First-principles data

tetragonal TaTcIrGa [P4_2/mmc], with the lattice vectors of TaTcIrAl / HSE06 / D(E) averaged from about 0.2 eV below to about 0.2 eV above EF 0.065 states/eV per atom
monoclinic Pt2Fe5Pd3 [P2/m] / optB86b-vdW / D(E) averaged from about 0.2 eV below to about 0.2 eV above EF 0.649 states/eV per atom / degree of spin polarisation around EF -44.77 % / maximum atom-resolved spin moment 2.859 Bohr magnetons
RhCu5 [P4/mmm] / r2SCAN / D(E) averaged from about 0.2 eV below to about 0.2 eV above EF 0.634 states/eV per atom / ΔE relative to C2/m 24.43 meV/atom
monoclinic Fe2Au6Ag [C2/m] / mBEEF / D(E) averaged from about 0.2 eV below to about 0.2 eV above EF 0.517 states/eV per atom / degree of spin polarisation around EF -51.43 % / maximum atom-resolved spin moment 3.341 Bohr magnetons
C40 TaSi2 [P6422], -0.75% biaxial strain in the (0001) plane / PBEsol / D(E) averaged from about 0.2 eV below to about 0.2 eV above EF 0.379 states/eV per atom / E(ε) − E(0) 2.368 meV/atom / mean in-plane stress (negative in compression) -3.448 GPa
tetragonal Pb2CdNSb [P4/mmm] / r2SCAN / D(E) averaged from about 0.2 eV below to about 0.2 eV above EF 0.227 states/eV per atom
monoclinic Ti4Mo3 [Cm], -2% isotropic strain within the (010) plane / r2SCAN / D(E) averaged from about 0.2 eV below to about 0.2 eV above EF 1.091 states/eV per atom / E(ε) − E(0) 11.51 meV/atom / mean in-plane stress (negative in compression) -5.801 GPa
Y2C electride, +1.12% [11-20]/[0001] shear strain / r2SCAN / D(E) averaged from about 0.2 eV below to about 0.2 eV above EF 0.760 states/eV per atom / Fermi-surface average of vF 2.257 10⁵ m/s / E(ε) − E(0) 0.144 meV/atom / σ_shear 0.172 GPa
cubic Fe3CuO [Pm-3m] / r2SCAN / D(E) averaged from about 0.2 eV below to about 0.2 eV above EF 0.753 states/eV per atom / degree of spin polarisation around EF -59.01 % / polycrystalline shear modulus in the Voigt-Reuss-Hill approximation 57.68 GPa / isotropic Young's modulus in the Voigt–Reuss–Hill (VRH) scheme 148.7 GPa / elastic stiffness c11 232.0 GPa / elastic stiffness c12 60.27 GPa
monoclinic Nb3TaVN5 [Cm], (001) biaxial strain, ε∥ = +2%, ε⊥ = 0 / PBEsol (remark: doubtful: the average over energy may be far from the value at the Fermi level itself, and can even change the other way) / D(E) averaged from about 0.2 eV below to about 0.2 eV above EF 0.141 states/eV per atom
tetragonal LuNb2Al4 [I4/mmm] / N12-SX / D(E) averaged from about 0.2 eV below to about 0.2 eV above EF 0.303 states/eV per atom
cubic Fe5Al3 [Im-3m] / PBEsol / D(E) averaged from about 0.2 eV below to about 0.2 eV above EF 0.965 states/eV per atom / degree of spin polarisation around EF -43.59 % / maximum atom-resolved spin moment 2.129 Bohr magnetons / E_MCA (positive: easy axis, negative: easy plane) 0.000 meV/atom / magnetocrystalline anisotropy energy per unit volume (positive values favor an easy axis) 0.000 MJ/m³ / orbital moment of the most magnetic element 0.032 Bohr magnetons
Ni8Mg [I4/mmm], on the lattice of Ni8Al / PBEsol / D(E) averaged from about 0.2 eV below to about 0.2 eV above EF 1.500 states/eV per atom / degree of spin polarisation around EF -68.52 % / polycrystalline shear modulus in the Voigt-Reuss-Hill approximation 100.7 GPa / isotropic Young's modulus in the Voigt–Reuss–Hill (VRH) scheme 261.6 GPa / elastic stiffness c11 381.5 GPa / elastic stiffness c12 92.27 GPa
rhombohedral W2CoAl3 [R-3m], (0001) biaxial strain, ε∥ = +3%, ε⊥ = 0 / PBEsol / D(E) averaged from about 0.2 eV below to about 0.2 eV above EF 0.319 states/eV per atom / E(ε) − E(0) 33.47 meV/atom / mean in-plane stress (negative in compression) 12.41 GPa
LuScSi [I4/mmm], -1% biaxial strain in the (001) plane / r2SCAN / D(E) averaged from about 0.2 eV below to about 0.2 eV above EF 1.009 states/eV per atom / E(ε) − E(0) 2.891 meV/atom / mean in-plane stress (negative in compression) -1.753 GPa
tetragonal Pt5Sn2 [P4/mmm], under uniaxial strain of +2% in the [110] direction / SG4 / D(E) averaged from about 0.2 eV below to about 0.2 eV above EF 0.208 states/eV per atom / E(ε) − E(0) 4.233 meV/atom / tension-positive uniaxial stress 3.643 GPa
hexagonal Ni3In, under uniaxial strain of -2.4% in the [0001] direction / HSEsol / D(E) averaged from about 0.2 eV below to about 0.2 eV above EF 0.374 states/eV per atom / degree of spin polarisation around EF -29.22 % / maximum atom-resolved spin moment 0.626 Bohr magnetons
CrCu3 [Pmmn], +2% biaxial strain in the (001) plane / PBEsol / D(E) averaged from about 0.2 eV below to about 0.2 eV above EF 0.556 states/eV per atom / maximum atom-resolved spin moment 2.938 Bohr magnetons / E(ε) − E(0) 6.446 meV/atom / mean in-plane stress (negative in compression) 4.403 GPa
orthorhombic CoNi [Pmma], under an applied pressure of 20 GPa / r²SCAN-L / D(E) averaged from about 0.2 eV below to about 0.2 eV above EF 0.861 states/eV per atom / Fermi-surface average of vF 3.045 10⁵ m/s / degree of spin polarisation around EF -69.71 % / maximum atom-resolved spin moment 1.715 Bohr magnetons; vs experiment: CoNi (Fm-3m) at ambient pressure: ordered moment 1.8 μB (for Co, neutron diffraction)
trigonal Ca2YS3 [P-3m1] / HSE06 / D(E) averaged from about 0.2 eV below to about 0.2 eV above EF 0.202 states/eV per atom / polycrystalline shear modulus in the Voigt-Reuss-Hill approximation 49.10 GPa / isotropic Young's modulus in the Voigt–Reuss–Hill (VRH) scheme 120.0 GPa / elastic stiffness c11 134.7 GPa / elastic stiffness c12 35.37 GPa / elastic stiffness c13 45.86 GPa
ZrSe3 [Cmcm], -1% biaxial strain in the (010) plane / GFN1-xTB (tight binding) (remark: doubtful: it relaxed to a cell whose proportions differ from the given one's by over 8%) / D(E) averaged from about 0.2 eV below to about 0.2 eV above EF 0.524 states/eV per atom / E(ε) − E(0) -1.306 meV/atom / mean in-plane stress (negative in compression) -0.330 GPa
Ag2CuS2 [P21/c], at 16 GPa / r2SCAN / D(E) averaged from about 0.2 eV below to about 0.2 eV above EF 0.324 states/eV per atom
BaSr4Ca4 [I4/mmm] / PBEsol / D(E) averaged from about 0.2 eV below to about 0.2 eV above EF 1.243 states/eV per atom / polycrystalline shear modulus in the Voigt-Reuss-Hill approximation 7.40 GPa / isotropic Young's modulus in the Voigt–Reuss–Hill (VRH) scheme 18.89 GPa / elastic stiffness c11 28.34 GPa / elastic stiffness c12 1.65 GPa / elastic stiffness c13 12.13 GPa
trigonal Al5RhPt2 [P3m1] / r²SCAN-L / D(E) averaged from about 0.2 eV below to about 0.2 eV above EF 0.425 states/eV per atom
orthorhombic Fe5CoPd3Pt [Pmm2] / r2SCAN / D(E) averaged from about 0.2 eV below to about 0.2 eV above EF 0.699 states/eV per atom / degree of spin polarisation around EF -65.05 % / maximum atom-resolved spin moment 3.311 Bohr magnetons
trigonal HfTaSnSe6 [P3m1] / SCAN / D(E) averaged from about 0.2 eV below to about 0.2 eV above EF 0.271 states/eV per atom
tetragonal YPtPO [P4/nmm], with the lattice vectors of LaPtPO / PBEsol+SOC / D(E) averaged from about 0.2 eV below to about 0.2 eV above EF 0.327 states/eV per atom
TiNbZn4 [F-43m], -3% biaxial strain in the (001) plane / r2SCAN / D(E) averaged from about 0.2 eV below to about 0.2 eV above EF 0.944 states/eV per atom / E(ε) − E(0) 24.66 meV/atom / mean in-plane stress (negative in compression) -9.054 GPa
hexagonal Ti3Ni3Si2Ge [P-6], with the lattice vectors of Ti3Pd3Si2Ge / PBEsol / D(E) averaged from about 0.2 eV below to about 0.2 eV above EF 0.715 states/eV per atom
hexagonal Zr4C2TeSe [P-6m2] / HSE06 / D(E) averaged from about 0.2 eV below to about 0.2 eV above EF 0.189 states/eV per atom
tetragonal NbRu5Al4 [P4/mmm], under an applied pressure of 3 GPa / PBEsol / D(E) averaged from about 0.2 eV below to about 0.2 eV above EF 0.614 states/eV per atom
NbS [P63/mmc], started as wurtzite / rSCAN (remark: doubtful) / D(E) averaged from about 0.2 eV below to about 0.2 eV above EF 1.070 states/eV per atom